formula, space group, case, functional, result
ReSTe, R3m, -, PBE+D3(BJ), density 9.535 g/cc; average nearest-neighbour interatomic distance 2.499 angstrom; lattice constant a 3.229 angstrom; c 20.01 angstrom; mean bond length between the Re site and its 6 nearest neighbours 2.572 angstrom
Ga2CS, P3m1, "under biaxial strain of +3% in the (0001) plane, other dimensions fixed", HSE06@PBE, calculated band gap 1.60 eV
VCoNaF6, P321, -, PBE+U, lattice constant a 9.187 angstrom; c 4.571 angstrom
CoFeC2, Pmc2_1, -, vdW-DF-cx, density of states within about 0.2 eV of the Fermi energy 0.581 states/eV per atom; spin polarization near the Fermi level -21.96 %; maximum site-projected spin moment 2.022 Bohr magnetons
Sn4AuPd6Ag, C2/m, -2% equibiaxial strain in (001), PBEsol, lattice constant a 13.51 angstrom; lattice constant b 4.459 angstrom; c 8.008 angstrom; density 11.69 g/cc; average nearest-neighbour interatomic distance 2.704 angstrom; minimum first-shell coordination distance d_min of Ag 2.812 angstrom
CuCdPdLa, F-43m, -, LDA (VWN), calculated band gap 0.00 eV
Ti2Sn2S5Se3, Pm, -, r2SCAN+D3(BJ), E_form -0.93 eV/atom
VTaSi2, R-3m, -, PBEsol, V/N 15.3 Å3/atom